With DFT (PBEsol), we obtain for wolframite-type O4ScTa (space group P2/c) a static dielectric constant of 23.7.
Calculations on NaS2Sc (space group R3m) with DFT (PBEsol) yield a static dielectric constant of 15.9.
With r²SCAN+D3(BJ)-ATM, we obtain for CaSnO3 (space group Cmcm) (-2% uniaxial strain along [100]) a static dielectric constant of 12.0. When unstrained CaSnO3 (Pnma) is measured, the static permittivity is 14 (ceramic).
With r2SCAN meta-GGA, we obtain for Br4RaSr (space group R-3m) (biaxially strained by +3% in the (0001) plane) a static dielectric constant of 9.9.
Calculations on Ga2SeTe2 (space group Cc) (biaxially strained by -0.5% in the (010) plane) with DFT (PBEsol) (remark: doubtful) yield a static dielectric constant of 13.8.
With DFT (PBEsol), we obtain for orthorhombic LaScO3 (space group Pnma) (+1.2% uniaxial strain along [010]) a static dielectric constant of 32.2. Experimentally, unstrained LaScO3 (Pnma) has a static permittivity of 30 (298 K).
With r2SCAN meta-GGA, we obtain for AsBa2CaNa3P2 (space group Amm2) (fixed Na3Ba2CaP2Sb cell) a static dielectric constant of 23.4.
With r²SCAN+D3(BJ)-ATM, we obtain for Hf2O7Sc2 (space group C2/m) a static dielectric constant of 14.0.